{"compound": "ScGa2Al2N5", "space_group": "C2/m, monoclinic", "method": "PBE", "mean distance from the Ga site to its 6 nearest neighbours [Å]": 2.137}
{"compound": "ScCu2GaO4", "space_group": "C2/m, monoclinic", "method": "PBEsol", "mean distance from the Ga site to its 6 nearest neighbours [Å]": 2.014}
{"compound": "Pb2Ga2Te5", "space_group": "Cm, monoclinic", "method": "PBEsol", "mean distance from the Ga site to its 6 nearest neighbours [Å]": 3.015}
{"compound": "YSc4GaN6", "space_group": "Cm", "method": "r2SCAN", "mean distance from the Ga site to its 6 nearest neighbours [Å]": 2.263}
{"compound": "Sc6GaN7", "space_group": "C2/m, monoclinic", "method": "PBEsol", "mean distance from the Ga site to its 6 nearest neighbours [Å]": 2.198}
{"compound": "Sc2GaN3", "space_group": "C2/m, monoclinic", "method": "PBE", "mean distance from the Ga site to its 6 nearest neighbours [Å]": 2.202}
{"compound": "Sc4Ga3N7", "space_group": "C2/m", "method": "r2SCAN", "mean distance from the Ga site to its 6 nearest neighbours [Å]": 2.164}